Ba₂GeBi₂(010) surface (space group C2/m, no. 12), film thickness 6.9 Å by HSE06 -> conduction band minimum below the vacuum level 2.7 eV
ZrIr2In (space group P4/mmm), Y substituting for Zr, 1 in 8 by HSE06 -> density of electronic states g(E) within roughly 0.4 eV on either side of the Fermi level 0.266 states/eV per atom
Rb2K4SbBi (space group P-6m2), Sr substituting for Rb (next to 3 Bi and 6 K), 25% Sr by HSE06 -> calculated E_gap (HOMO-LUMO) 0.000 eV
Ca₇Pd₂Au₂(010) surface (space group Imm2, no. 44), film thickness 7.6 Å by PBEsol -> surface energy per unit area 0.8 J/m^2